Calculations on the tantalum cobalt germanide TaCoGe (P4/nmm, No. 129) (in the unit cell of ZrCoGe) with DFT-r2SCAN (remark: without LO-TO splitting) yield a highest zone-center phonon of 256 cm⁻¹. With DFT-r2SCAN, we obtain for Co4PtAl5 (P4/mmm) (remark: without LO-TO splitting) a highest zone-center phonon of 423 cm⁻¹. With DFT-HSE06, we obtain for Cd2Pb2S3Se (C2, No. 5) (in the unit cell of Cd2Hg2SeS3) (remark: without LO-TO splitting) a highest zone-center phonon of 343 cm⁻¹. With DFT-PBEsol, we obtain for Zn2SeS (R3m) (remark: without LO-TO splitting) a highest zone-center phonon of 245 cm⁻¹. With DFT-PBEsol, we obtain for the barium strontium manganese oxide Ba2SrMn2O8 (R-3m, No. 166) (+1.5% biaxial strain in (0001), no Poisson relaxation) (remark: without LO-TO splitting) a highest zone-center phonon of 854 cm⁻¹. With GFN1-xTB (tight binding), we obtain for Cu2CaCl4 (P-42m) (remark: without LO-TO splitting) a highest zone-center phonon of 317 cm⁻¹. With DFT-PBEsol, we obtain for the aluminum tungsten oxide Al6WO12 (R-3, No. 148) (P = 4 GPa) (remark: without LO-TO splitting) a highest zone-center phonon of 894 cm⁻¹. With PET-OMat-S (machine-learned potential), we obtain for NbNiGe (P4/nmm) (remark: without LO-TO splitting) a highest zone-center phonon of 295 cm⁻¹. With DFT-r2SCAN, we obtain for the hafnium chromium gold carbide Hf2CrAuC (P4/mmm, No. 123) (P = 4 GPa) (remark: without LO-TO splitting) a highest zone-center phonon of 797 cm⁻¹. With DFT-PBEsol, we obtain for Mn2AlGe (I4mm) (+2% uniaxial strain along [110]) (remark: without LO-TO splitting) a highest zone-center phonon of 430 cm⁻¹. With rev-vdW-DF2, we obtain for CoGa2 intermetallic (P4/mmm, No. 123) (remark: without LO-TO splitting) a highest zone-center phonon of 288 cm⁻¹. Calculations on the silver indium tin sulfide AgInSnS4 (I-4, No. 82) with DFT-PBEsol (remark: without LO-TO splitting) yield a highest zone-center phonon of 339 cm⁻¹.